crystal & case & method & remark & reaction energy per additional molecule as coverage goes from 3.58 to 4.09 nm⁻² (negative if favourable) [eV] & reaction energy per additional molecule as coverage goes from 4.09 to 4.77 nm⁻² (negative if favourable) [eV] \\
\hline
unmodified molybdenum (110) & ordered monolayer of the alkyne C10H18 (R-C≡CH → RCC* + ½ H2, R = octyl) & optB88-vdW on rev-vdW-DF2 geometries & not checked against measurements; a small difference, which magnifies errors & -3.6 & -3.9 \\